Calculated properties

Within r2SCAN+rVV10, OsO2Br2 (I4/mmm) is found to have a shear modulus μ of 41 GPa and a Young's modulus of elasticity of 103 GPa.
Within r2SCAN, intrinsic part, bands filled at 300 K, Ta8MoGa2Sn (P-3m1) is found to have a r²SCAN intrinsic SHC for a spin current polarized along its flow direction of 239 ħ/e S/cm and a r2SCAN SHC of -1480 ħ/e S/cm.